Computed values

Crystal, Space group, Method, Calculated onset above band gap [eV], Onset of direct absorption at 10 per μm [eV], Direct absorption at 589 nm [per μm], Efficiency of an ideal solar cell 0.5 μm thick by direct absorption [%]
BaCrSe2F, P21/m, r²SCAN shifted to the HSE06 gap, 0.57, 2.39, 0.00, 13.0